Computed values

Calculations on the reaction Zr* + 4 F* + C2H6(g) → Zr vacancy + ZrF3(C2H5)(g) + HF(g) at a top Zr atom (originally bonded to 6 F; already out on the surface, 6.4 Å from its lattice site) on F-terminated m-ZrO₂(1̄11) (18.0 F nm⁻²) (in a rebuilt form of the surface, 1.33 nm² cell) with HSE06-D3(BJ)//r²SCAN+rVV10 (remark: r2SCAN+rVV10 missed its lab check on which materials etch; the surface has many rebuilt forms, and lower ones may exist; the surface is metastable, as it has a lower form) yield an overall reaction energy, normalised to the number of atoms removed of 4.78 eV.